Calculated properties

ordered Sc<sub>0.2</sub>In<sub>0.6</sub>Al<sub>0.2</sub>N (#44) | HSE12s | theoretical bandgap energy 1.7 eV
MgCd3Zn2S6, (10-10) film, about 12 Å thick ({11-20} on the underlying hexagonal axes), with O for the outermost S | TM | ionization energy 5.9 eV